Simulation summary

With r²SCAN+rVV10, we obtain for the ligand transfer Cl* + Si(CH3)3(NMe2) → NMe2* + SiCl(CH3)3, which hands NMe2 to a top Cu atom (originally bonded to 3 Cl) on (110) surface of CuCl (A = 1.60 nm² per surface cell) (remark: the whole slab distorted, so it may not be the real surface) an interatomic N-Cu distance in the activated complex (bond made by the reaction) of 1.89 Å, an interatomic Si-Cl distance in the activated complex (bond made by the reaction) of 2.26 Å, a r(Si-N) at the TS, bond broken of 2.76 Å, a Cl–Cu separation at the saddle point (shortest of 3 bonds broken in the reaction) of 2.22 Å, a length of the longest of 3 scissile Cl-Cu bonds in the transition-state geometry of 2.69 Å and a lower bound on the barrier's imaginary frequency along the reaction coordinate at the transition state of 94 1/cm.

With r²SCAN+rVV10//rev-vdW-DF2, we obtain for the reaction TaH3Cp2* + H* → TaH2Cp2* + H2* on N-terminated ε-TaN(10-11) (remark: the same calculation in rev-vdW-DF2 missed its lab check; an adsorbate's ring lies on the surface, and has nearly left its metal; the barrier may be far too high, as the path may not begin at the reactant's lowest pose; no saddle, and the path may rise further; a reactant or product has no intact minimum) a barrier along the proposed path, relative to the separately adsorbed reactants of 3.20 eV.

With DFT-HSE06, we obtain for a Zn atom (bonded to 3 O at 1.86 to 1.91 Å; 3.0 Å from the defect's centre; 1.6 Å into the amorphous InGaZn4O7 from the interface) at an O vacancy with added S (charge +6; 0.9 Å into the amorphous Al2O3 from the interface) in a stack of amorphous InGaZn₄O₇ with an amorphous Al₂O₃ overlayer (remark: one small model of the interface; includes a wider rearrangement of the stack; an unsure alignment; atoms move off their sites; the passivant doesn't stay bonded at the defect) a ground-state intrinsic atomic orbital charge q_IAO of Zn of 1.47 e.

Calculations on CdTe (F-43m) with Sb replacing 6.25% of the Te atoms (9.0×10²⁰ cm⁻³) (neutral dopants in a periodic supercell, lattice constants fixed at the undoped r2SCAN+rVV10 values, without SOC) with DFT-r2SCAN (remark: not checked against measurements) yield a mean energy of the Sb p level in the valence band relative to the VBM of -0.47 eV, a bottom of the Sb p level in the valence band (above the valence band edge) of -0.72 eV, a top of the Sb p level in the valence band above the valence band edge of -0.24 eV, an occupation of the Sb p level in the valence band of 100 % and a share on Sb of the Sb p level in the valence band of 31 %.

Calculations on the C(O)–Liᵢ complex in quartz (silica) (space group P3₂21) (M_tot = 1 μ_B at q = 0, M_tot = 0 μ_B at q = -1) with DFT-HSE06 (remark: such values missed their lab check) yield an emission linewidth at 0 K for electron capture by the 0 charge state of 0.67 eV and a PL FWHM (0 K, hole capture, initial charge -1) of 0.67 eV.

Calculations on the reaction Mo(CH2CHCH2)Cp(CO)2* → Mo(CH2CCH2)Cp(CO)2* + H* on Mo(321) precovered with 10.8 O per nm² (lateral cell area: 1.67 nm²) with optB88-vdW//rev-vdW-DF2 (remark: the same calculation in rev-vdW-DF2 missed its lab check on clean surfaces' barriers; the clean surface was searched harder than the layer; it binds differently on the clean surface) yield a ΔE_TS relative to the clean surface (gas-phase reference for both) of 4.90 eV.

Calculations on Cu migration by the vacancy mechanism in PtAl2 (space group Fm-3m) (on Al's site, paired with a vacancy of Al) with DFT-r2SCAN yield a Q_Bader(Cu), lowest-energy state of 0.14 e, a magnetic moment of the copper atom in the minimum-energy configuration of 0 μ_B, a relaxation volume in the lowest-energy state of -8.0 Å^3, a closest Cu-Pt contact in the lowest-energy structure of 2.57 Å and a closest Cu-Al contact in the lowest-energy structure of 2.88 Å.

With rev-vdW-DF2, we obtain for SiH₃OCH₃/HfSi(210) (Si termination, lattice parameters b < c < a) a ΔE_ZPE,ads of 0.02 eV, an adsorbate net charge from Bader charge analysis of -0.65 e, a ΔΦ upon adsorption (1 adsorbate per 1.07 nm²) of -0.32 eV and an ω_max of the adsorbate (harmonic) of 3026 1/cm.

With ωB97M-V/SMD//B3LYP-D4, we obtain for the second transition state in the aqueous cleavage of the Si-C bond of Si(OH)2F-CH2SiH3 (a cluster model of SiC or SiCO) by H3PO4 (3 further explicit waters, etchant at 1 mol/L, associative path; at this point: Si-C breaks and 2 H transfers) a Si-C Wiberg bond order (bond to the leaving group) of 0.53, a charge of the central Si in Knizia's intrinsic atomic orbital scheme of 1.88 e and an IAO partial charge of the leaving carbon atom of -1.12 e.

Calculations on the Fe(Ga)–In(Ga) complex in monoclinic gallium(III) oxide (charge +1, spin 2, on the Ga site with 6 O at a mean 2.00 Å and the Ga site with 6 O at a mean 2.00 Å, about C1 symmetry, nucleus: In with 6 O at 2.06 to 2.21 Å, part of the defect, 3.12 Å from the atom with the most spin) with DFT-HSE06 (remark: the ground state is unsure; the isotropic part lacks core polarization) yield an A(¹¹⁵In) principal value (smallest in magnitude) of 17.1 MHz, an intermediate-magnitude principal value of the ¹¹⁵In hyperfine tensor of 17.6 MHz and a ¹¹⁵In HFC tensor principal value of greatest magnitude of 20.8 MHz.

Calculations on a C atom (in C12H29N3Ta; bonded to 3 H and C; one of 7 alike) of the adsorbed product of the step O-H* + Ta(NtBu)(NEt2)3 → O-Ta(NtBu)(NEt2)2* + HNEt2 on hydroxyl-covered monoclinic ZrO₂(001) with a bridging OH density of 7.5 × 10¹⁴ cm⁻² (surface concentration Γ = 0.93 nm⁻²) with PBEsol ΔSCF on r²SCAN+rVV10 geometries (remark: not checked against measurements; the product may have lower forms) yield a core-level C 1s binding-energy shift (relative to C bonded to 3 H and C in gaseous Ta(NtBu)(NEt2)3, C-C 1.53 Å) of -0.34 eV.

Calculations on Sr on Mg's site in MgZnSe2 (space group P-4m2) (an ordered alloy) with r²SCAN+rVV10 with HSE06 band edges + a polaron self-interaction correction yield a zero-phonon line (ZPL) for electron capture at q = +1 of 2.76 eV, a relaxation energy for electron capture in charge state +1 of 0.52 eV, a mean phonon energy ħω for electron capture at q = +1 of 22 meV, a HR factor S, lower limit (e⁻ capture, charge state +1) of 23.5, a classical barrier for electron capture by multiphonon emission at a center of charge +1 of 2.38 eV and an emission linewidth at 300 K for electron capture by the +1 charge state of 0.40 eV.

With RPBE on r²SCAN geometries, we obtain for vacancy-mediated cadmium diffusion in orthorhombic RhSi (rhodium silicide) (space group Pnma) (at a Si lattice site with a paired Si vacancy, cell axes ordered b < a < c) (remark: not checked against measurements) an impurity–vacancy binding energy (positive if attractive) of 0.47 eV.

Calculations on a Zn atom (bonded to 4 O; 3.30 Å from the defect) at interstitial H (charge +1; as a hydroxyl; nearest metals Zn at 2.3 Å, Zn at 2.4 Å, Zn at 2.8 Å, Zn at 2.8 Å and Zn at 2.8 Å) in amorphous ternary oxide containing indium and zinc in a mole ratio of 1 to 5 with LAK on r²SCAN geometries (remark: such values missed their lab check; a learned potential made the glass) yield a ⁶⁷Zn quadrupolar coupling constant C_Q of 27.6 MHz.

Calculations on an O atom (bonded to 1 In and 2 Ga; 2.91 Å from the defect) at an O vacancy (charge +2; the missing O was bonded to 3 Ga; nearest metals Ga at 2.2 Å, Ga at 2.3 Å, Ga at 2.3 Å, Ga at 3.4 Å and In at 3.4 Å) in amorphous ternary oxide containing indium and gallium in a mole ratio of 1 to 5 with DFT-r2SCAN (remark: not checked against measurements; a learned potential made the glass; without the cell's charged background, about 0.2 eV higher per unit of positive charge; with the core hole its sign may differ) yield an O 1s BE shift (initial state only) vs. mean O BE of the defect-free film of 0.38 eV and a ΔE_B(O 1s, initial state) with respect to the same site in the defect-free cell of 0.63 eV.

With rev-vdW-DF2 + harmonic transition-state theory, we obtain for inward diffusion of O at the Si/Ti-terminated TiSi(210) surface (axes b < c < a, the most weakly bound atom of an adsorbed layer of 10.3 O atoms/nm² (10 per cell), with the others left on the surface, from its most stable site on the surface to that up to 2.15 Å deep) (remark: not checked against measurements) a log₁₀(k/s⁻¹) at 200 °C of 6.0, a log₁₀(k/s⁻¹) at 300 °C of 7.3 and a log₁₀(k/s⁻¹) at 400 °C of 8.1.

With DFT-r2SCAN, we obtain for a single additional W atom in cubic TiC (titanium carbide) (space group Fm3̄m) (occupying a Ti site after displacing its Ti atom) a W Bader charge of 1.89 e, an atomic magnetic moment of tungsten of 0 μ_B, a V_rel of 22.7 Å^3 and a shortest W-C interatomic distance of 2.09 Å.

With HSE06-D3(BJ)//r²SCAN+rVV10, we obtain for the etch step (*N)SiF3 + HF(g) + HF(g) → *NH + HF(g) + SiF4(g) (HF breaking the last Si-N back bond, with a second HF as the proton's relay; once the site has reacted with 2 HF) on a-Si₃N₄ (NH₂ areal density = 4.3 nm⁻², NH areal density = 4.3 nm⁻²) (Si site, reactant r(Si-F) = 1.57, 1.58, 1.59 Å and r(Si-N) = 1.68 Å, rupture of the 1.68 Å bond, A_cell = 1.16 nm²) (remark: not checked against measurements; a better way to the gas may need less; its edge-sharing tetrahedra may be unusually reactive; one patch of a glass that a learned potential made; one site of one small amorphous model; the by-product is still bonded; the reference surface relaxed to a lower form; the surface is metastable, as it has a lower form) an energy cost of releasing both volatile products from the surface into the gas phase of 0.71 eV.

With G0W0@ωB97X-D3(BJ)//ωB97X-D3(BJ), we obtain for gaseous SnCl3Br (name: bromotrichlorotin) (remark: not checked against measurements) a vertical ionization energy from occupied level 2 (counted from the HOMO, degenerate levels as one) of 12.4 eV, a vertical ionization energy from occupied level 3 (counted from the HOMO, degenerate levels as one) of 12.8 eV, a vertical ionization energy from occupied level 4 (counted from the HOMO, degenerate levels as one) of 14.0 eV, a vertical ionization energy from occupied level 5 (counted from the HOMO, degenerate levels as one) of 14.3 eV, a vertical ionization energy from occupied level 6 (counted from the HOMO, degenerate levels as one) of 17.5 eV and a vertical ionization energy from occupied level 7 (counted from the HOMO, degenerate levels as one) of 24.9 eV.

Calculations on Au on Si's site next to interstitial vanadium (V, which isn't a vacancy) in diamond cubic Si (space group Fd-3m) (charge +1, spin 1/2, about C2v symmetry, nucleus: Si with 4 Si at 2.36 to 2.37 Å, 4.73 Å from the atom with the most spin, mean of 2 alike) with DFT-HSE06 (remark: the ground state is unsure; may be spin-contaminated) yield a N↑ − N↓ in the atom's Voronoi cell of -0.040 electrons, a spin-up minus spin-down s occupation in the atom's PAW sphere of -0.003 electrons, a p-projected spin magnetization within the atom's PAW sphere of -0.010 electrons and a d-orbital spin population in the atom's PAW sphere of -0.004 electrons.

Calculations on the Cl-for-O substitution in amorphous In-Zn oxide with 2 In to every 1 Zn (taking the place of an O originally bonded to Zn 1.87 Å, In 2.04 Å, Zn 2.05 Å) with DD-PBE0 (remark: a learned potential made the glass; not checked against measurements; one site in one model; includes a lasting rearrangement of the glass) yield a Fermi level, counted upwards from the conduction band minimum, at which the ion takes two electrons and parts into a neutral O vacancy and a distant ion (charge +1) of 0.82 eV.

With ωB97M-V/SMD//B3LYP-D4, we obtain for the reaction of CH₃C(O)OOH with Si(OH)₃(SiH₂CH₃) in water to give CH₃COOH and Si(OH)₃(OSiH₂CH₃) (1 mol dm⁻³ in pure water, undissociated forms, no explicit solvent) (remark: checked against only a few measurements) a Gibbs free energy of reaction at 25 °C of -563.1 kJ/mol and an electronic energy change of the reaction of -571.7 kJ/mol.

With harmonic transition-state theory on RPBE//rev-vdW-DF2, we obtain for the reaction Ni(CH2CHCH2)(Cp)* → Ni(CH2CCH2)(Cp)* + H* on Ni-terminated δ-Ni2Si(100) (axes b < a < c) precovered with 1.9 CH2CHCH2 per nm² (lateral cell area: 1.05 nm²) (remark: the layer rearranges into a higher form than its reference, and a lower one may exist; close to its periodic image, so may depend on the cell's size; DFT didn't follow the whole path; may be too fast, as any rise to the separated fragments isn't counted) a log10 of the probability of reaction per impinging gas molecule at 300 °C, provided the layer does not block it of -21.8.

Calculations on the point defect Zn(Ge) in rutile germania (space group P4₂/mnm) (charge 0, spin 1, about Cs symmetry, nucleus: O with 3 Ge at 1.89 to 1.90 Å, 2.63 Å from the atom with the most spin, mean of 2 alike) with DFT-HSE06 yield an a_iso(¹⁷O) of -1.93 MHz, a ¹⁷O anisotropic HFCC A_aniso (A∥ = A_iso + 2A_aniso) of -2.85 MHz, a nuclear quadrupole coupling constant of ¹⁷O of 7.62 MHz, an electric field gradient asymmetry parameter of 0.17, a N↑ − N↓ in the atom's Voronoi cell of 0.030 electrons and a spin-up minus spin-down s occupation in the atom's PAW sphere of 0.001 electrons.